Calculated properties

Cd2ScBiO6 (space group R3, no. 146) / PBE0+SOC / bulk modulus: 157 GPa
SrCu3O4 (space group Cmmm, no. 65) / PBEsol (remark: doubtful) / formation energy from the elements: -1.15 eV/atom
AgInGeS4 (space group I-4, no. 82) / r2SCAN / V/N: 24.8 Å^3/atom
Ti2TaIn (space group P4/mmm, no. 123) / OFR2 (remark: doubtful: it includes the strain energy of another functional's geometry) / formation energy from the elements: -0.17 eV/atom
AuAlS2 (space group I-42d) / HSE06 / theoretical direct band gap: 1.903 eV
wurtzite CdS, +4.5% equibiaxial strain in (0001) / M06 / theoretical energy band gap: 2.42 eV [experiment: unstrained CdS (wurtzite, P63mc): band gap 2.42 eV (at Γ)]
VCoSi (space group F-43m, no. 216), +0.8% equibiaxial strain in (001) / LDA / lowest optical phonon frequency at Γ (imaginary shown as negative): 305.8 cm^-1
SnPbCl2I2 (space group P-1) / r²SCAN+rVV10 / formation energy from the elements: -1.09 eV/atom
K2Tl3InCl6 (space group C2, no. 5) / PBEsol (remark: without LO-TO splitting) / highest Γ-point phonon frequency: 151 cm^-1
Cs2WO2S2 (space group C2/c), -0.75% biaxial strain in the (001) plane / r2SCAN / V/N: 29.0 Å^3/atom
HgGaSSe (space group R3m, no. 160) / rVV10 / formation energy from the elements: -0.18 eV/atom
Cs2PbCl2At2 (space group I4/mmm, no. 139) / r2SCAN / lowest optical phonon frequency at Γ (imaginary shown as negative): 21.74 cm^-1 / mean high-frequency relative permittivity: 3.667 / long-wavelength refractive index n∞ averaged over polarisation directions: 1.915
Ag2InBS4 (space group I-4) / GW (G0W0 from r²SCAN) / theoretical direct band gap: 2.317 eV
TiTa5C3 (space group R3, no. 146) / r2SCAN / resistivity ρ at 300 K: 26.6 uOhm cm
ZrV3Ru4 (space group Im-3m, no. 229) / AM05 / density of states N(E) averaged over approximately EF ± 0.4 eV: 1.429 states/eV per atom / spin polarisation near the Fermi level: 28.60 % / largest on-site spin moment: 0.584 μB
K3SbTe4 (space group I-43m) / r²SCAN0 / theoretical direct band gap: 1.899 eV
ordered BeSiP0.5Sb1.5 (space group C2, no. 5) / r2SCAN / lowest optical phonon frequency at Γ (imaginary shown as negative): 96.49 cm^-1
NaLiBeS2 (space group Ima2, no. 46) / optB88-vdW (remark: doubtful: it includes the strain energy of another functional's geometry) / formation energy from the elements: -1.31 eV/atom
Cs2Pt3Se4 (space group Fmmm, no. 69) / r2SCAN / mean high-frequency relative permittivity: 6.242 / long-wavelength refractive index n∞ averaged over polarisation directions: 2.498
CsRbSbF5 (space group Amm2, no. 38), +1.6% equibiaxial strain in (100) / r2SCAN / theoretical direct band gap: 5.364 eV
MnPtF6 (space group R-3, no. 148) / r²SCAN+rVV10 / largest on-site spin moment: 4.359 μB
In4N3As (space group Pm, no. 6) / GFN1-xTB (tight binding) / V/N: 19.3 Å^3/atom
Al3InAsSb3 (space group Cm) / PET-OMat-S (machine-learned potential) / Hill-averaged shear modulus GH: 27.03 GPa / Young's modulus (Voigt–Reuss–Hill average): 68.57 GPa / highest Gamma-point phonon wavenumber of the calculated cell: 323.4 cm^-1 / E_mix (ref. In4AsSb3 and Al4AsSb3, both I-42m): 5.647 meV per atom / Hill-averaged Poisson ratio: 0.269 / Vickers hardness (empirical model): 4.081 GPa
FrPtF6 (space group R-3m, no. 166) / r2SCAN / formation energy from the elements: -1.91 eV/atom